First-principles data

* CaF2 (111), ligand transfer F* + Al(CH3)3 → CH3* + AlF(CH3)2, which hands CH3 to a top Ca atom (originally bonded to 7 F), simulation cell with a 1.52 nm² cross-section parallel to the surface: HSE06-D3(BJ)//r²SCAN+rVV10 (remark: not checked against measurements) adsorption energy before reaction (negative if bound) -1.66 eV